First-principles data

When the EuLiSb (101) surface (Pnma) (top layer Li, then Sb) is calculated with r2SCAN+rVV10, the outer atoms move out from slab middle (Li) is -0.10 Å. When the CrLaO3 (210) surface (Pm-3m) (top layer half a layer of LaO, then CrO2) is calculated with r2SCAN+U, the outer atoms move out from slab middle (O) is -0.40 Å and the outer atoms move out from slab middle (La) is -0.32 Å. We ran r2SCAN meta-GGA on the (001) surface of MnAl6 (Cmcm) (ending in half a plane of Al over Al) and found that its outer atoms move out from slab middle (Al) is -0.19 Å. When the B19 RhMo (001) surface (top layer Rh, then Mo) is calculated with r2SCAN meta-GGA, the outer atoms move out from slab middle (Rh) is -0.06 Å.